{"formula": "polar orthorhombic (Pca21) Hf0.5Zr0.5O2 with Sr on 3.12% of the cation sites and compensating vacancies on 1.56% of the O sites", "case": "epitaxially strained to the (001) plane of the polar phase at -3% biaxial strain, in its own lowest-energy orientation, single Zr16Hf15SrO63 SQS", "xc": "r2SCAN+rVV10", "effective coordination number of Sr": 6.2, "mean bond length of Sr [Å]": 2.435, "effective coordination number of Hf": 6.7, "mean bond length of Hf [Å]": 2.120, "effective coordination number of Zr": 6.6, "mean bond length of Zr [Å]": 2.134}
{"formula": "strontium-doped tetragonal HfO2 (P42/nmc), 3.12% of cation sites, with O vacancies on 1.56% (compensating) plus 3.12% (uncompensated) of O sites", "case": "0 GPa, Hf31SrO61 quasirandom supercell, single configuration", "xc": "r2SCAN+rVV10", "remark": "the tetragonal cell is distorted, and is tetragonal only on average", "effective coordination number of Sr": 7.5, "mean bond length of Sr [Å]": 2.518, "effective coordination number of Hf": 6.5, "mean bond length of Hf [Å]": 2.133, "effective coordination number of O": 3.4, "mean bond length of O [Å]": 2.136}